compound; space group; functional; remark; Ru6Ge2Si–Co6Ge2Si mixing energy (P-62m endmembers as reference) [meV/atom]
Co2Ru4Ge2Si; Amm2; optB88-vdW; doubtful: it includes the strain energy of another functional's geometry; 0.607